Simulation summary

HSEsol predicts that triclinic Ag16In8Al8PoSe31 in P1 has a total magnetic moment per atom of 0.00 μB per atom.
r²SCAN+rVV10 predicts that trigonal SrGaSiH in P3m1 has a total magnetic moment per atom of 0.00 μB per atom.